r2SCAN+rVV10 run on Nb3MoTe2 (space group #99) finished: shear elastic modulus = 27 GPa, E = 72 GPa
r2SCAN meta-GGA run on HfTiN (space group Cmmm) finished: mean atomic volume = 13.8 A^3/atom